* gallium niobate (C2/m), biaxially strained by -1.5% in the (001) plane: HSE06 computed energy band gap 5.2 eV
* In3Al2P2Sb3 (R3m): GAM elastic tensor component C44 24.65 GPa, isotropic Poisson ratio (VRH) 0.243, hardness (Vickers, empirical estimate) 4.113 GPa, longitudinal acoustic velocity (polycrystalline average) 4.217 km/s, polycrystalline transverse sound velocity 2.457 km/s, Debye temperature (elastic) 260.1 K